Computed values

MnRh3 in Pmmn was studied in r2SCAN meta-GGA, where its mean Bader charge (Mn) equals 0.88 e and its mean Bader charge (Rh) equals -0.29 e. Remeika phase Sn13Rh4Pr3 was studied in r2SCAN meta-GGA, where its mean Bader charge (Pr) equals 1.49 e, its mean Bader charge (Rh) equals -1.03 e and its mean Bader charge (Sn) equals -0.03 e.